Calculations on the aqueous reaction of water with the InP model cluster In(OH)$_{2}$(H$_{2}$O)-PH$_{2}$ that breaks the In–P bond (no extra explicit waters, [etchant] = 1 mol/L, by hydrolysis) with DLPNO-CCSD(T)/CBS//B3LYP-D4 plus ωB97M-V/SMD solvation (remark: this method missed its lab check; includes the metal's uptake of water; the metal may hold too few waters) yield a relative Gibbs energy of transition state 1 with respect to the separated reactants, 2 H transfers, at 25 °C of 113.5 kJ mol⁻¹, a ΔG(intermediate) vs. separated reactants (bond intact, no new ligand on the metal except H2O, 25 °C) of 38.3 kJ mol⁻¹ and a relative free energy of TS2 at 25 °C (In-P cleavage, separated reactants taken as zero) of 49.8 kJ mol⁻¹.